First-principles data

- Ba₅SrAu₅(010) (space group C2/m), Ba₅SrAu₅ termination above Ba₅SrAu₅: DFT (r2SCAN) surface formation energy 0.37 J/m2
- MoCo2B4 (space group Immm), (011) surface, ending in B over B and Co: DFT (r2SCAN) surface formation energy 3.18 J/m2
- BaGa₂O₄(110) (space group Cmc2₁), GaO₂ termination above Ba: DFT (r2SCAN) surface formation energy 1.08 J/m2
- Pb₂NbO₂(SeO₃)₂Cl(100) (space group P2₁), O termination above Se: DFT (r2SCAN) surface formation energy 0.28 J/m2